{"compound": "WMoRu5Co", "space_group": "Amm2", "method": "BEEF-vdW", "electronic density of states near the Fermi level (within about 0.4 eV) [states/eV per atom]": 0.935}
{"compound": "MnFeIr2Co2Ga2", "space_group": "P-4m2", "system": "Cu at the Mn position, substituted fraction x = 1/4", "method": "r2SCAN", "electronic density of states near the Fermi level (within about 0.4 eV) [states/eV per atom]": 0.398, "spin polarization near the Fermi level [%]": -7.01, "largest local magnetic moment (spin contribution) [μ_B]": 3.556}